First-principles data

Compound  Symmetry  Theory  Remark  Highest phonon wavenumber at q = 0 (without LO–TO splitting) [cm-1]
RbZnSbCl₆  P312  r2SCAN  without LO-TO splitting  258
Pt₂Ge  P6₃/mmc  HSE12+SOC  without LO-TO splitting  260